When R-niobium pentoxide (+2.4% uniaxial strain along [001], other dimensions held) is calculated with PBEsol, the directional harmonic mean hole mass ⟨1/mh*⟩⁻¹ is 2.012 m₀, the E(ε) − E(0) is 5.009 meV per atom and the uniaxial stress (tension positive) is 4.596 GPa.

When Ba2CdO3 (Pnma, #62) is calculated with LDA, the directional harmonic mean hole mass ⟨1/mh*⟩⁻¹ is 1.939 m₀.

When RbAuF6 (R-3m, #166) is calculated with PBEsol (remark: doubtful: two programs disagree under PBEsol), the directional harmonic mean hole mass ⟨1/mh*⟩⁻¹ is 4.044 m₀.

We ran TASK on Li2Ba2SbBi (P-6m2) and found that its directional harmonic mean hole mass ⟨1/mh*⟩⁻¹ is 0.296 m₀.

We ran PBEsol on K4ThO4 (C2/m, #12) (remark: doubtful) and found that its directional harmonic mean hole mass ⟨1/mh*⟩⁻¹ is 3.025 m₀.

We ran rev-vdW-DF2 on C16H11BrO (P21/c) (at 1 GPa) and found that its directional harmonic mean hole mass ⟨1/mh*⟩⁻¹ is 3.854 m₀.

When ordered In0.1Ga0.1Al0.8As0.4P0.6 (Pm, #6) (+1.5% biaxial strain in the (001) plane, other dimensions held) is calculated with PBEsol, the directional harmonic mean hole mass ⟨1/mh*⟩⁻¹ is 0.258 m₀, the E(ε) − E(0) is 5.672 meV per atom and the ⟨σ∥⟩ (tension positive) is 2.729 GPa.

We ran r2SCAN on Pb3Hg2S4Te (Imm2) and found that its directional harmonic mean hole mass ⟨1/mh*⟩⁻¹ is 1.613 m₀.

When a free-standing 2D crystal of ordered WS1.5Te0.5 is calculated with LDA (VWN), the directional harmonic mean hole mass ⟨1/mh*⟩⁻¹ is 3.038 m₀.

When CsInTlBi (R3m, #160) (on the lattice of CsLiTlBi) is calculated with r2SCAN, the directional harmonic mean hole mass ⟨1/mh*⟩⁻¹ is 0.140 m₀.

We ran r2SCAN+rVV10 on Ge2H12Ga2N2 (P2_1/c, #14) and found that its directional harmonic mean hole mass ⟨1/mh*⟩⁻¹ is 1.364 m₀.

When Lu2InGaC2O2 (P3m1) is calculated with r2SCAN, the directional harmonic mean hole mass ⟨1/mh*⟩⁻¹ is 0.514 m₀, the Hill-averaged shear modulus GH is 86.70 GPa, the E_VRH is 219.2 GPa, the elastic stiffness c11 is 300.3 GPa and the elastic stiffness c12 is 77.83 GPa.

We ran r2SCAN+D3(BJ) on C9H3Cl2NO2S (C2/c, #15) (at 1.5 GPa) (remark: doubtful) and found that its directional harmonic mean hole mass ⟨1/mh*⟩⁻¹ is 4.239 m₀.

We ran PBEsol on PbAu2GeO4 (I222, #23) and found that its directional harmonic mean hole mass ⟨1/mh*⟩⁻¹ is 0.579 m₀.

We ran GAM on LuOH (R-3m, #166) (remark: doubtful) and found that its directional harmonic mean hole mass ⟨1/mh*⟩⁻¹ is 0.845 m₀.

We ran BLYP on ordered Mg0.25Zn0.75S0.25Te0.75 (Amm2, #38) (+2% uniaxial strain along [100], other dimensions held) and found that its directional harmonic mean hole mass ⟨1/mh*⟩⁻¹ is 0.377 m₀.

We ran r2SCAN+D3(BJ) on CHF3 (P6_3, #173) (at 3 GPa) (remark: doubtful) and found that its directional harmonic mean hole mass ⟨1/mh*⟩⁻¹ is 7.758 m₀.

When ordered Ga0.6Al0.4P0.8As0.2 (R3m, #160) (on the lattice of In3Al2P4As) is calculated with PBEsol, the directional harmonic mean hole mass ⟨1/mh*⟩⁻¹ is 0.147 m₀.

When ordered MnSe0.5Te0.5 (Cm, #8) is calculated with revTPSS, the directional harmonic mean hole mass ⟨1/mh*⟩⁻¹ is 0.786 m₀ and the highest spin magnetic moment among all atomic sites is 4.295 μ_B.

When bismuth niobate (BiNbO4) (Cmc2_1, #36) (-1% uniaxial strain along [100]) is calculated with r2SCAN, the directional harmonic mean hole mass ⟨1/mh*⟩⁻¹ is 1.535 m₀, the E(ε) − E(0) is 1.276 meV per atom and the uniaxial stress (tension positive) is -2.863 GPa.

When Li2HfBr6 (P-31m, #162) is calculated with LDA, the directional harmonic mean hole mass ⟨1/mh*⟩⁻¹ is 0.893 m₀.

We ran vdW-DF3-opt2 on fcc Ar (Fm-3m) (at 1.5 GPa) (remark: doubtful) and found that its directional harmonic mean hole mass ⟨1/mh*⟩⁻¹ is 1.810 m₀.

When CsBaBi (P4/nmm, #129) (at 3 GPa) is calculated with SG4, the directional harmonic mean hole mass ⟨1/mh*⟩⁻¹ is 0.527 m₀, the elastic stiffness c11 is 29.05 GPa, the elastic stiffness c12 is 16.31 GPa, the elastic stiffness c13 is 18.76 GPa and the elastic stiffness c33 is 35.34 GPa.

We ran rVV10 on CH4N2O (Pnma, #62) and found that its directional harmonic mean hole mass ⟨1/mh*⟩⁻¹ is 3.623 m₀.

When PbMg7S6Se2 (P3m1, #156) is calculated with LDA (remark: doubtful), the directional harmonic mean hole mass ⟨1/mh*⟩⁻¹ is 0.698 m₀.

When ordered Mg0.8Zn0.2S (R3m, #160) is calculated with mTASK, the directional harmonic mean hole mass ⟨1/mh*⟩⁻¹ is 0.724 m₀.

We ran PBEsol on Na2CdGeSe3Te (Cm) and found that its directional harmonic mean hole mass ⟨1/mh*⟩⁻¹ is 0.776 m₀.

When C6H6N2O2 (Pna2_1, #33) is calculated with PBEsol+D3, the directional harmonic mean hole mass ⟨1/mh*⟩⁻¹ is 4.243 m₀.

When 15R-ZnS (R3m) (+1.5% shear strain between [1-100] and [11-20]) is calculated with WC, the directional harmonic mean hole mass ⟨1/mh*⟩⁻¹ is 0.476 m₀, the E(ε) − E(0) is 0.445 meV per atom and the shear stress is 0.472 GPa. When unstrained ZnS (phase not stated) is measured, the hole mass is 0.59 m_e.

When ordered Cd2Ge0.5Si0.5O4 (P2/m, #10) (+2.4% biaxial strain in the (010) plane) is calculated with GLLB-SC, the directional harmonic mean hole mass ⟨1/mh*⟩⁻¹ is 1.839 m₀.

When SrCaSnPbTe4 (P2/m, #10) is calculated with MVS, the directional harmonic mean hole mass ⟨1/mh*⟩⁻¹ is 0.327 m₀.

We ran HSE06+D3(BJ) on C18H14O2Se2 (P-1, #2) (+0.75% biaxial strain in the (010) plane) (remark: doubtful) and found that its directional harmonic mean hole mass ⟨1/mh*⟩⁻¹ is 1.534 m₀.